Relaxed structures from a DFT study of one CO2 molecule in amorphous GeSe2

They can include metastable forms, forms that only their symmetry keeps from distorting, and reference structures, such as a clean host or a free molecule. Many lattices were held, and may come from another functional. Learned potentials proposed many of the starting structures, and made any amorphous part.

A cell of the film with one added CO2 (1 C, 34 Ge, 2 O and 68 Se atoms), relaxed in r2SCAN+rVV10:
105
Lattice="14.4688 0.1733 -0.3084 0.1747 14.6776 0.3222 -0.3135 0.3205 15.156" pbc="T T T"
Ge 10.085 3.671 0.104
Ge 1.421 3.267 0.487
Se 4.069 7.572 0.635
Se 6.212 12.497 0.607
Se 0.715 5.54 0.694
Se 11.456 9.016 0.652
Ge 2.35 9.188 0.687
Ge 14.272 0.916 0.921
Se 12.103 4.709 0.877
Ge 4.669 14.39 1.009
Ge 6.73 2.896 1.284
Se 8.082 9.929 1.602
Se 10.216 13.065 1.614
Se 0.304 13.045 1.675
Se 12.113 1.435 1.823
Se 9.007 2.803 2.022
Se 5.99 5.082 1.99
Se 5.538 1.158 2.313
Se 1.435 1.953 2.473
Ge 10.031 8.705 2.537
Se 1.27 9.508 2.775
Ge 5.52 11.982 2.797
Se 9.278 6.515 2.883
Ge 11.443 5.539 2.99
Se 3.609 13.318 2.959
Se 5.157 9.638 3.133
Ge 9.001 11.683 3.099
Se 13.178 7.129 3.256
Ge 11.504 14.2 3.265
Ge 6.04 4.603 4.322
Ge 3.088 9.662 4.274
Se 10.309 10.142 4.396
Se 7.247 12.592 4.369
Se 9.822 0.245 4.626
Se 13.084 13.058 4.61
Se 11.406 3.958 4.771
Se 7.217 2.607 4.868
Se 3.859 4.001 5.114
Se 2.475 11.588 5.517
Ge 13.168 7.579 5.6
Se 14.172 9.724 5.611
Se 6.931 6.421 5.699
Se 3.323 7.774 5.666
Ge 5.187 2.297 6.089
Ge 11.608 13.842 6.329
Se 4.586 14.748 6.294
Ge 10.485 5.323 6.504
Se 10.976 7.621 6.492
Ge 1.428 8.296 7.002
Se 8.194 5.205 7.207
Se 10.566 11.851 7.18
Se 0.229 6.267 7.355
Se 12.444 0.659 7.471
Ge 3.025 11.36 7.812
Se 5.409 11.527 7.926
Ge 3.169 0.22 8.005
Ge 10.325 1.878 8.001
Se 2.04 2.319 7.98
Se 5.887 2.804 8.286
Se 11.67 4.142 8.278
Se 1.658 13.222 8.403
Se 2.132 9.463 8.955
Ge 3.782 3.466 9.14
Se 3.651 5.843 9.067
Se 12.753 9.29 9.096
Ge 9.749 12.334 9.351
Se 8.062 14.009 9.619
Ge 5.957 12.852 9.828
Se 8.801 10.244 9.921
Se 9.735 6.969 10.268
Se 10.767 1.31 10.372
Se 4.468 14.581 10.407
Ge 11.016 5.003 10.54
Se 11.63 12.946 10.667
Ge 11.852 7.908 10.8
Ge 12.768 10.889 10.842
Se 7.636 3.642 10.946
O 1.143 0.659 10.962
Ge 3.644 5.531 11.444
Se 13.043 5.93 11.355
C 0.157 0.338 11.501
Se 3.606 3.161 11.486
Ge 9.861 3.075 11.573
Se 0.511 11.436 11.631
Se 5.732 11.691 11.888
Ge 7.926 10.879 12.04
O 13.809 14.877 12.049
Se 1.949 6.888 12.372
Se 11.782 9.522 12.532
Se 5.485 6.4 12.714
Ge 7.051 4.652 13.008
Se 7.876 8.906 13.357
Se 9.289 12.236 13.502
Se 10.36 2.261 13.737
Se 14.059 2.469 14.047
Ge 0.403 11.252 13.982
Se 3.032 0.684 14.063
Se 6.359 2.711 14.133
Se 8.816 5.807 14.097
Se 0.08 8.95 14.601
Se 3.23 4.012 14.682
Ge 2.422 6.257 14.656
Ge 9.226 10.25 14.749
Se 13.162 12.784 14.724
Se 2.595 11.579 14.793

A cell of the film with one added CO2 (1 C, 34 Ge, 2 O and 68 Se atoms), relaxed in r2SCAN+rVV10:
105
Lattice="14.4688 0.1733 -0.3084 0.1747 14.6776 0.3222 -0.3135 0.3205 15.156" pbc="T T T"
Ge 10.192 3.929 0.054
Ge 1.577 3.077 0.357
Se 0.796 5.335 0.534
Se 11.512 8.83 0.546
Se 4.139 7.428 0.634
Se 6.456 12.394 0.577
Ge 2.473 9.092 0.651
Se 12.236 4.833 0.839
Ge 4.946 14.318 0.932
Ge 0.017 0.571 1.232
Ge 6.923 2.877 1.197
Se 8.221 9.829 1.621
Se 10.364 13.007 1.578
Se 12.312 1.379 1.697
Se 9.22 2.734 1.844
Se 0.436 12.872 1.751
Se 6.185 5.053 1.922
Se 5.807 1.092 2.234
Se 1.644 1.859 2.404
Ge 10.186 8.643 2.522
Se 1.414 9.445 2.751
Ge 5.705 11.902 2.753
Se 3.828 13.283 2.876
Ge 11.67 5.557 2.99
Se 9.477 6.473 3.016
Se 5.289 9.562 3.058
Ge 9.174 11.631 3.07
Se 13.412 7.131 3.247
Ge 11.642 14.208 3.202
Ge 3.245 9.627 4.237
Ge 6.181 4.585 4.251
Se 10.554 10.122 4.326
Se 7.409 12.47 4.368
Se 9.964 0.317 4.539
Se 13.179 13.053 4.59
Se 11.602 3.915 4.68
Se 7.369 2.6 4.803
Se 3.999 3.981 5.031
Se 2.668 11.585 5.451
Ge 13.377 7.609 5.58
Se 14.382 9.752 5.588
Se 7.049 6.402 5.656
Se 3.51 7.783 5.68
Ge 5.341 2.297 6.023
Se 4.72 14.757 6.226
Ge 11.695 13.882 6.277
Ge 10.672 5.335 6.357
Se 11.182 7.632 6.45
Ge 1.614 8.317 7.012
Se 8.386 5.187 7.094
Se 10.578 11.932 7.133
Se 0.402 6.302 7.373
Se 12.569 0.635 7.453
Ge 3.168 11.386 7.767
Ge 3.264 0.243 7.908
Ge 10.495 1.917 7.948
Se 2.136 2.337 7.904
Se 5.545 11.572 7.927
Se 11.891 4.178 8.092
Se 6.021 2.825 8.223
Se 1.763 13.241 8.298
Ge 3.902 3.472 9.048
Se 3.754 5.847 8.992
Se 2.308 9.502 8.951
Se 12.847 9.519 8.988
Ge 9.784 12.421 9.314
Se 8.123 14.117 9.548
Ge 6.043 12.938 9.81
Se 8.836 10.315 9.856
Se 9.88 7.124 10.036
Ge 11.177 5.165 10.235
Se 4.512 14.645 10.341
Se 10.905 1.475 10.351
Ge 11.993 8.034 10.62
Se 11.623 13.039 10.691
Ge 12.828 11.01 10.829
Se 7.764 3.899 10.892
Se 13.197 6.053 11.096
Se 3.728 3.145 11.391
Ge 10.014 3.364 11.375
Ge 3.709 5.515 11.362
Se 0.556 11.592 11.618
Se 5.82 11.822 11.891
Ge 7.956 10.865 11.992
Se 2.017 6.84 12.327
Se 11.907 9.523 12.452
Se 5.487 6.451 12.656
O 8.63 0.547 12.936
Ge 7.145 4.803 12.998
Se 7.781 8.875 13.27
Se 10.992 3.06 13.495
Se 9.437 12.022 13.475
C 9.878 14.954 13.63
Se 3.376 0.606 13.949
Ge 0.579 11.203 13.946
Se 6.55 2.785 14.026
O 10.947 14.649 13.998
Se 8.728 6.057 14.243
Se -0.106 1.907 14.255
Se 0.204 8.902 14.542
Se 3.385 3.9 14.578
Ge 2.527 6.132 14.585
Ge 9.25 10.054 14.699
Se 2.784 11.458 14.742
Se 13.389 12.774 14.678

A cell of the film with one added CO2 (1 C, 34 Ge, 2 O and 68 Se atoms), relaxed in r2SCAN+rVV10:
105
Lattice="14.2692 0.4928 0.2556 0.4714 14.204 0.0246 0.2429 0.0458 15.202" pbc="T T T"
Ge 5.106 4.397 0.298
Se 10.521 5.405 0.328
Se 6.64 6.172 0.257
Se 2.908 5.223 0.449
Ge 3.275 9.043 0.813
Se 5.523 10.145 0.769
Se 1.758 11.235 0.865
Se 9.355 11.554 0.932
Ge 3.528 13.079 0.899
Se 1.559 0.715 1.42
Se 12.207 9.228 1.713
Ge 10.57 13.48 1.676
Ge 7.926 2.566 1.81
Se 8.857 7.974 2.247
Se 5.532 3.001 2.291
O 14.096 3.755 2.351
Ge 10.111 9.963 2.501
C 13.024 4.135 2.627
Se 8.216 0.415 2.704
Se 0.56 6.528 2.755
O 11.948 4.515 2.874
Ge 4.99 10.683 2.957
Se 12.57 13.351 3.003
Se 8.777 4.345 3.148
Se 4.374 12.969 3.152
Se 3.262 9.126 3.348
Se 5.333 6.83 3.52
Ge 13.105 8.451 3.763
Ge 6.516 4.73 3.891
Ge 7.266 8.192 3.977
Se 3.109 4.58 4.346
Se 6.813 10.45 4.485
Se 10.03 10.895 4.675
Ge 12.225 11.717 4.727
Ge 1.003 5.452 4.843
Se 14.118 10.32 4.779
Se 11.11 1.481 5.053
Se 11.439 7.483 5.159
Se 0.974 13.71 5.329
Se 13.646 4.343 5.728
Se 6.267 3.476 5.905
Se 8.186 7.193 5.961
Se 4.312 12.012 6.374
Se 10.26 3.192 6.456
Ge 3.978 3.929 6.483
Se 4.504 8.204 6.531
Ge 13.127 14.595 6.592
Ge 12.847 6.364 6.716
Se 0.703 6.959 6.654
Se 2.455 2.159 6.767
Se 12.141 12.459 6.982
Ge 2.123 12.538 7.076
Ge 6.702 8.275 7.444
Se 5.54 0.65 7.523
Se 1.446 10.332 7.621
Ge 3.83 10.111 7.745
Se 7.303 10.54 7.937
Se 9.501 14.057 8.24
Ge 10.3 1.861 8.427
Se 4.054 5.362 8.379
Ge 3.454 1.026 8.576
Se 12.621 1.383 8.702
Se 11.55 6.063 8.66
Ge 12.712 9.988 8.782
Se 0.547 3.821 9.083
Se 2.27 13.642 9.185
Ge 7.097 0.654 9.306
Se 6.871 7.406 9.643
Se 10.413 9.897 9.688
Ge 2.717 4.218 9.995
Ge 6.546 9.752 10.065
Se 4.215 10.258 10.079
Se 7.338 2.873 10.154
Ge 13.29 5.855 10.302
Se 13.388 11.827 10.345
Se 9.684 2.986 10.405
Se 14.11 8.111 10.543
Se 6.393 13.202 10.547
Se 3.776 2.173 10.626
Ge 11.318 11.31 11.284
Se 2.865 5.618 11.9
Se 12.299 4.606 12.041
Se 10.073 13.209 12.034
Se 8.774 5.771 12.194
Se 7.594 10.107 12.174
Ge 7.825 12.496 12.308
Se 1.658 9.451 12.497
Se 10.081 7.723 12.669
Ge 13.786 8.983 12.788
Se 0.957 13.426 12.953
Se 4.338 11.338 13.08
Se 0.853 2.905 13.374
Se 11.821 10.151 13.378
Ge 2.937 3.961 13.643
Ge 11.779 6.328 13.593
Se 5.094 2.886 13.745
Ge 2.076 11.458 13.692
Ge 4.744 13.69 13.712
Se 13.86 7.2 14.329
Se 7.153 13.403 14.348
Ge 8.693 5.04 14.446
Se 8.405 2.673 14.65
Ge 0.549 0.886 14.655
Se 11.675 14.337 14.812
Se 12.501 2.001 15.341

A cell of the film with one added CO2 (1 C, 34 Ge, 2 O and 68 Se atoms), relaxed in r2SCAN+rVV10:
105
Lattice="14.2692 0.4928 0.2556 0.4714 14.204 0.0246 0.2429 0.0458 15.202" pbc="T T T"
Se 12.229 1.95 0.272
Ge 5.161 4.393 0.285
Se 6.735 6.149 0.324
Se 2.996 5.317 0.406
Se 10.658 5.383 0.419
Se 5.499 10.121 0.739
Ge 3.242 9.037 0.799
Se 1.747 11.246 0.863
Se 9.328 11.556 0.92
Ge 3.499 13.111 0.935
Se 1.504 0.713 1.521
Se 12.198 9.276 1.678
Ge 10.551 13.464 1.688
Ge 7.942 2.555 1.83
Se 8.853 7.975 2.206
Se 5.549 3.003 2.292
Ge 10.096 9.967 2.482
Se 0.528 6.488 2.644
Se 8.205 0.403 2.723
Ge 4.98 10.662 2.929
Se 12.549 13.337 3.024
Se 8.803 4.315 3.186
Se 4.367 12.944 3.172
Se 3.258 9.1 3.337
Se 5.326 6.83 3.498
Ge 13.1 8.425 3.698
Ge 6.522 4.736 3.9
Ge 7.266 8.187 3.938
Se 3.091 4.584 4.331
Se 6.808 10.442 4.449
Ge 0.937 5.401 4.729
Se 10.01 10.884 4.662
Ge 12.216 11.676 4.723
Se 14.11 10.276 4.765
Se 11.07 1.435 5.093
Se 11.414 7.481 5.086
Se 0.956 13.66 5.348
Se 13.51 4.324 5.515
Se 6.228 3.513 5.93
Se 8.209 7.199 5.916
Se 4.325 11.999 6.402
Se 10.257 3.171 6.488
Ge 3.928 3.956 6.492
Se 4.551 8.18 6.546
Ge 12.804 6.318 6.634
Se 0.67 6.881 6.564
Ge 13.105 14.549 6.613
Se 2.416 2.164 6.76
Se 12.115 12.409 6.983
Ge 2.12 12.491 7.086
Ge 6.761 8.303 7.414
Se 5.512 0.692 7.536
Se 1.471 10.272 7.626
Ge 3.855 10.083 7.751
Se 7.34 10.577 7.9
Se 9.475 14.06 8.246
Se 3.972 5.37 8.411
Ge 10.299 1.844 8.46
Ge 3.41 1.025 8.575
Se 11.523 6.099 8.611
Se 12.611 1.333 8.723
Ge 12.716 10.002 8.777
Se 0.453 3.827 8.987
Se 2.257 13.61 9.188
Ge 7.078 0.675 9.312
Se 7.02 7.437 9.602
Se 10.434 9.894 9.73
Ge 2.597 4.182 9.968
Ge 6.62 9.775 10.04
Se 4.273 10.196 10.075
Se 7.351 2.89 10.169
Ge 13.26 5.885 10.267
Se 13.402 11.851 10.327
Se 9.693 2.951 10.455
Se 14.115 8.13 10.528
Se 3.671 2.165 10.637
Se 6.382 13.228 10.563
Ge 11.343 11.341 11.292
Se 2.503 5.548 11.9
Se 10.091 13.246 12.038
Se 12.373 4.658 12.07
Se 7.647 10.148 12.158
O 5.728 5.797 12.284
Se 8.931 5.807 12.282
Ge 7.839 12.535 12.31
C 5.383 6.883 12.549
Se 1.698 9.498 12.461
Se 10.201 7.768 12.791
O 5.048 7.971 12.818
Ge 13.833 9.02 12.78
Se 0.941 13.465 13.003
Se 4.339 11.424 13.068
Se 11.897 10.226 13.4
Se 0.812 2.907 13.516
Ge 2.91 3.954 13.677
Ge 11.896 6.352 13.679
Ge 2.083 11.49 13.69
Ge 4.734 13.752 13.748
Se 5.058 2.855 13.764
Se 13.955 7.287 14.38
Se 7.155 13.44 14.353
Ge 8.818 5.045 14.521
Se 8.455 2.687 14.673
Ge 0.502 0.877 14.751
Se 11.666 14.348 14.848

A cell of the film with one added CO2 (1 C, 34 Ge, 2 O and 68 Se atoms), relaxed in r2SCAN+rVV10:
105
Lattice="14.2692 0.4928 0.2556 0.4714 14.204 0.0246 0.2429 0.0458 15.202" pbc="T T T"
Ge 5.087 4.364 0.329
Se 6.608 6.156 0.291
Se 2.869 5.161 0.422
Se 10.525 5.366 0.41
Ge 3.349 8.998 0.809
Se 5.561 10.173 0.771
Se 1.783 11.145 0.826
Se 9.358 11.563 0.92
Ge 3.529 13.012 0.854
O 13.486 4.644 1.183
Se 1.467 0.584 1.327
Se 12.217 9.223 1.721
Ge 10.557 13.494 1.683
Ge 7.909 2.556 1.852
C 14.149 4.213 2.044
Se 8.854 7.998 2.242
Se 5.524 3.015 2.35
Ge 10.124 9.981 2.489
O 0.543 3.263 2.634
Se 8.186 0.395 2.719
Se 0.641 6.664 2.835
Ge 5.013 10.713 2.956
Se 12.561 13.406 3.002
Se 4.338 12.982 3.126
Se 8.797 4.324 3.179
Se 3.307 9.128 3.347
Se 5.335 6.876 3.527
Ge 13.128 8.533 3.799
Ge 6.533 4.773 3.927
Ge 7.274 8.232 3.974
Se 3.1 4.672 4.398
Se 6.826 10.49 4.494
Se 14.174 10.434 4.708
Se 10.045 10.937 4.653
Ge 12.237 11.772 4.725
Ge 0.967 5.493 4.89
Se 11.092 1.508 5.095
Se 11.455 7.656 5.253
Se 0.957 13.733 5.349
Se 13.496 4.441 5.612
Se 8.204 7.216 5.945
Se 6.266 3.533 5.95
Se 4.295 12.01 6.35
Se 10.255 3.211 6.512
Ge 3.971 3.98 6.509
Se 4.519 8.206 6.53
Ge 13.111 14.607 6.624
Se 2.453 2.195 6.745
Se 0.683 6.942 6.746
Ge 12.811 6.406 6.763
Se 12.132 12.467 6.991
Ge 2.113 12.535 7.075
Ge 6.717 8.28 7.443
Se 5.537 0.635 7.488
Se 1.449 10.324 7.618
Ge 3.836 10.114 7.738
Se 7.312 10.544 7.94
Se 9.491 14.066 8.226
Se 4 5.409 8.404
Ge 3.452 1.03 8.535
Ge 10.291 1.861 8.469
Se 12.608 1.373 8.744
Se 11.507 6.049 8.699
Ge 12.716 9.939 8.786
Se 0.508 3.787 9.095
Se 2.277 13.649 9.174
Ge 7.079 0.654 9.282
Se 6.886 7.405 9.639
Se 10.429 9.842 9.711
Ge 2.688 4.203 9.985
Ge 6.553 9.75 10.062
Se 4.221 10.267 10.072
Se 7.31 2.867 10.152
Ge 13.256 5.823 10.329
Se 13.403 11.785 10.333
Se 9.653 2.959 10.455
Se 14.108 8.067 10.547
Se 6.392 13.19 10.525
Se 3.801 2.175 10.579
Ge 11.335 11.28 11.284
Se 2.853 5.571 11.911
Se 10.086 13.193 11.992
Se 12.297 4.583 12.094
Se 7.614 10.101 12.163
Se 8.789 5.769 12.265
Ge 7.838 12.489 12.278
Se 1.694 9.354 12.478
Se 10.112 7.708 12.752
Ge 13.797 8.944 12.79
Se 0.868 13.257 12.888
Se 4.368 11.287 13.066
Se 0.919 2.769 13.238
Se 11.862 10.156 13.392
Ge 2.953 3.882 13.615
Ge 2.095 11.367 13.649
Ge 11.799 6.294 13.673
Ge 4.747 13.649 13.677
Se 5.125 2.85 13.769
Se 7.157 13.406 14.312
Se 13.885 7.188 14.354
Ge 0.519 0.769 14.528
Ge 8.693 5.038 14.515
Se 8.4 2.67 14.697
Se 11.64 14.305 14.796
Se 12.497 1.975 15.22

A cell of the film with one added CO2 (1 C, 34 Ge, 2 O and 68 Se atoms), relaxed in r2SCAN+rVV10:
105
Lattice="14.2692 0.4928 0.2556 0.4714 14.204 0.0246 0.2429 0.0458 15.202" pbc="T T T"
Se 12.293 1.989 0.246
Ge 5.221 4.446 0.305
Se 6.782 6.194 0.284
Se 10.675 5.408 0.387
Se 3.054 5.345 0.491
Ge 3.087 9.029 0.736
Se 5.356 10.092 0.72
Se 1.617 11.283 0.798
Se 9.429 11.535 0.843
Ge 3.454 13.053 0.947
Se 1.579 0.781 1.489
Ge 10.683 13.437 1.571
Se 12.223 9.23 1.669
Ge 8.009 2.567 1.767
Se 8.858 7.966 2.156
Se 5.611 2.982 2.258
Ge 10.12 9.944 2.444
Se 8.317 0.382 2.546
Se 0.497 6.41 2.652
Ge 4.843 10.519 2.938
Se 12.607 13.333 3.004
Se 8.847 4.296 3.179
Se 4.112 12.754 3.237
Se 3.14 8.926 3.273
Se 5.354 6.742 3.46
Ge 13.104 8.389 3.701
Ge 6.564 4.686 3.891
Ge 7.267 8.133 3.894
Se 3.098 4.532 4.354
Se 6.739 10.365 4.392
O 5.675 0.748 4.494
Se 9.992 10.882 4.606
Ge 0.944 5.354 4.748
Ge 12.203 11.662 4.685
Se 14.097 10.257 4.759
C 6.817 14.095 4.95
Se 11.06 1.431 5.111
Se 11.413 7.466 5.097
O 7.489 13.241 5.377
Se 0.971 13.658 5.358
Se 13.515 4.291 5.565
Se 8.22 7.185 5.886
Se 6.289 3.639 6.008
Se 10.249 3.144 6.532
Ge 3.953 3.937 6.522
Se 4.521 8.164 6.5
Se 4.39 12.042 6.52
Ge 12.808 6.305 6.643
Se 0.677 6.869 6.557
Ge 13.112 14.536 6.612
Se 2.442 2.145 6.807
Se 12.08 12.405 6.945
Ge 2.147 12.512 7.11
Ge 6.736 8.247 7.384
Se 1.474 10.288 7.591
Se 5.502 0.888 7.744
Ge 3.85 10.055 7.74
Se 7.321 10.514 7.894
Se 9.47 14.042 8.316
Ge 10.319 1.809 8.506
Se 4.055 5.319 8.455
Se 11.521 6.086 8.617
Ge 3.355 1.066 8.704
Se 12.637 1.312 8.725
Ge 12.689 10.04 8.737
Se 0.5 3.881 9.047
Se 2.228 13.598 9.234
Ge 7.111 0.644 9.461
Se 6.971 7.354 9.57
Se 10.407 9.896 9.698
Ge 2.637 4.249 10.05
Ge 6.598 9.686 10.024
Se 4.256 10.123 10.069
Ge 13.258 5.916 10.27
Se 13.343 11.893 10.295
Se 7.443 2.832 10.359
Se 9.789 2.908 10.528
Se 14.114 8.154 10.492
Se 6.361 13.165 10.598
Se 3.534 2.171 10.785
Ge 11.304 11.335 11.273
Se 2.826 5.699 11.917
Se 12.383 4.681 12.073
Se 10.026 13.185 12.098
Se 8.902 5.819 12.237
Se 7.588 10.036 12.165
Ge 7.788 12.426 12.349
Se 1.647 9.602 12.352
Ge 13.827 9.046 12.733
Se 10.182 7.786 12.756
Se 1.059 13.616 12.938
Se 4.306 11.431 13.056
Se 11.878 10.214 13.371
Se 0.868 3.063 13.54
Ge 2.041 11.556 13.639
Se 5.142 2.991 13.717
Ge 2.989 4.083 13.695
Ge 11.898 6.391 13.653
Ge 4.737 13.74 13.787
Se 13.977 7.311 14.325
Se 7.14 13.352 14.391
Ge 8.841 5.069 14.478
Se 8.506 2.71 14.617
Ge 0.585 0.987 14.722
Se 11.806 14.362 14.752

A cell of the film with one added CO2 (1 C, 34 Ge, 2 O and 68 Se atoms), relaxed in r2SCAN+rVV10:
105
Lattice="14.2692 0.4928 0.2556 0.4714 14.204 0.0246 0.2429 0.0458 15.202" pbc="T T T"
Ge 5.197 4.408 0.189
Se 6.74 6.175 0.169
Se 10.636 5.402 0.32
Se 3.02 5.29 0.352
Ge 3.119 9.045 0.707
Se 1.558 11.227 0.745
Se 5.311 10.255 0.808
Se 9.344 11.688 0.931
Ge 3.388 12.997 0.999
Se 1.454 0.736 1.411
Se 12.16 9.264 1.637
Ge 10.767 13.475 1.614
Ge 8.07 2.644 1.695
Se 5.628 2.963 2.144
Se 8.778 8.058 2.06
O 6.64 13.79 2.196
Ge 10.065 10.007 2.438
Se 0.454 6.404 2.545
Se 9.127 0.929 2.893
Ge 4.718 10.541 3.033
Se 12.71 13.197 2.997
Se 8.786 4.435 3.092
Se 3.074 8.874 3.247
Se 5.268 6.747 3.377
Se 3.752 12.685 3.377
C 6.752 13.726 3.36
Ge 13.064 8.369 3.643
Ge 6.499 4.699 3.794
Ge 7.187 8.149 3.804
Se 3.066 4.453 4.215
Se 6.672 10.364 4.419
O 6.877 13.675 4.52
Ge 0.928 5.323 4.624
Se 9.989 10.851 4.643
Ge 12.214 11.608 4.718
Se 14.08 10.171 4.785
Se 11.396 7.407 5.037
Se 11.322 1.363 5.18
Se 13.511 4.25 5.444
Se 1.01 13.53 5.449
Se 8.172 7.103 5.741
Se 6.213 3.417 5.791
Ge 3.915 3.851 6.383
Se 4.524 8.069 6.447
Se 10.381 3.069 6.523
Se 0.696 6.799 6.471
Ge 12.821 6.248 6.563
Se 4.441 11.9 6.588
Se 2.399 2.073 6.712
Ge 13.208 14.421 6.776
Se 12.091 12.312 6.996
Ge 2.203 12.387 7.175
Ge 6.747 8.138 7.31
Se 5.497 0.703 7.495
Se 1.49 10.172 7.632
Ge 3.856 9.906 7.758
Se 7.343 10.394 7.852
Se 9.465 13.982 8.179
Se 4.037 5.274 8.286
Ge 10.326 1.728 8.493
Se 11.552 6.033 8.55
Ge 3.406 0.99 8.56
Ge 12.717 9.937 8.673
Se 12.618 1.194 8.885
Se 0.513 3.8 8.979
Se 2.299 13.551 9.246
Ge 7.063 0.558 9.266
Se 7.029 7.212 9.479
Se 10.427 9.816 9.624
Ge 2.676 4.186 9.916
Ge 6.647 9.536 9.977
Se 4.298 9.905 10.076
Se 7.336 2.748 10.183
Ge 13.278 5.842 10.214
Se 13.388 11.769 10.262
Se 6.348 13.064 10.433
Se 9.675 2.827 10.475
Se 14.114 8.086 10.461
Se 3.683 2.14 10.612
Ge 11.315 11.262 11.195
Se 2.843 5.641 11.781
Se 12.351 4.612 11.999
Se 10.031 13.133 11.956
Se 8.894 5.788 12.143
Se 7.612 9.978 12.109
Ge 7.788 12.379 12.194
Se 1.667 9.506 12.351
Se 10.185 7.746 12.672
Ge 13.824 8.987 12.699
Se 1.024 13.518 12.844
Se 4.314 11.406 13.053
Se 11.867 10.163 13.314
Se 0.895 2.974 13.351
Se 5.16 2.959 13.59
Ge 2.994 4.022 13.553
Ge 11.885 6.334 13.575
Ge 2.034 11.496 13.592
Ge 4.715 13.696 13.816
Se 7.16 13.327 14.233
Se 13.954 7.246 14.285
Ge 8.817 5.053 14.386
Se 8.512 2.686 14.535
Ge 0.556 0.936 14.589
Se 11.829 14.25 14.72
Se 12.5 2.02 15.211

A cell of the film with one added CO2 (1 C, 34 Ge, 2 O and 68 Se atoms), relaxed in r2SCAN+rVV10:
105
Lattice="14.2692 0.4928 0.2556 0.4714 14.204 0.0246 0.2429 0.0458 15.202" pbc="T T T"
Ge 5.245 4.517 0.307
Se 6.799 6.269 0.286
Se 10.684 5.513 0.447
Se 3.074 5.418 0.458
C 7.075 11.231 0.641
Se 9.961 11.748 0.719
Se 4.676 9.538 0.897
Se 1.401 11.425 0.883
Ge 3.37 13.08 1.059
Ge 2.303 8.895 1.217
Se 1.567 0.88 1.53
O 6.743 11.953 1.499
Se 12.248 9.231 1.742
Ge 8.036 2.626 1.827
Ge 10.819 13.691 1.751
Se 8.822 8.157 2.083
Se 5.624 3.032 2.258
Ge 10.164 10.091 2.414
Se 8.369 0.488 2.733
Se 0.375 6.39 2.748
Ge 4.48 10.361 3.081
Se 8.828 4.41 3.213
Se 12.698 13.523 3.21
Se 3.938 12.668 3.364
Se 5.367 6.72 3.46
Se 2.763 8.865 3.693
Ge 13.085 8.463 3.816
Ge 6.55 4.703 3.926
Ge 7.244 8.165 3.855
Se 3.039 4.588 4.365
Se 6.537 10.339 4.352
Se 9.918 11.056 4.551
Se 14.099 10.403 4.733
Ge 0.883 5.372 4.843
Ge 12.162 11.758 4.766
Se 11.122 1.486 5.202
Se 11.394 7.649 5.274
Se 0.966 13.611 5.468
Se 13.421 4.349 5.667
Se 8.211 7.126 5.805
Se 6.208 3.465 5.923
Ge 3.899 3.92 6.495
Se 4.536 8.1 6.522
Se 10.275 3.215 6.602
Se 0.656 6.907 6.638
Se 4.419 11.971 6.609
Ge 13.118 14.546 6.734
Se 2.368 2.152 6.802
Ge 12.772 6.375 6.756
Se 12.033 12.426 7.043
Ge 2.174 12.458 7.199
Ge 6.77 8.182 7.349
Se 5.468 0.798 7.518
Se 1.494 10.231 7.657
Ge 3.861 9.975 7.79
Se 7.362 10.451 7.824
Se 9.461 14.084 8.221
Se 4.037 5.338 8.394
Ge 10.288 1.848 8.542
Ge 3.386 1.047 8.629
Se 11.52 6.106 8.741
Ge 12.747 10.043 8.734
Se 12.594 1.322 8.848
Se 0.517 3.853 9.108
Ge 7.048 0.647 9.28
Se 2.283 13.597 9.289
Se 7.076 7.3 9.529
Se 10.462 9.911 9.687
Ge 2.688 4.242 10.023
Ge 6.675 9.634 9.968
Se 4.326 9.992 10.102
Se 7.31 2.805 10.274
Ge 13.3 5.912 10.342
Se 13.431 11.866 10.313
Se 6.381 13.066 10.341
Se 14.189 8.144 10.518
Se 9.651 2.87 10.569
Se 3.693 2.178 10.691
Ge 11.363 11.35 11.259
Se 2.915 5.736 11.852
Se 10.071 13.207 12.035
Se 12.398 4.678 12.136
Se 7.627 10.076 12.09
Ge 7.802 12.48 12.147
Se 8.941 5.843 12.27
Se 1.729 9.603 12.457
Ge 13.9 9.048 12.747
Se 10.227 7.814 12.761
Se 1.051 13.621 12.993
Se 4.328 11.531 13.136
Se 0.992 3.082 13.437
Se 11.95 10.226 13.354
Se 5.223 3.076 13.701
Ge 3.07 4.153 13.65
Ge 11.93 6.42 13.687
Ge 2.057 11.575 13.742
Ge 4.646 13.84 13.832
Se 7.155 13.733 14.012
Se 14.01 7.331 14.363
Ge 8.871 5.133 14.523
Ge 0.65 1.07 14.713
Se 8.569 2.767 14.682
Se 11.897 14.543 14.891
O 7.658 10.513 15.023
Se 12.63 2.27 15.365
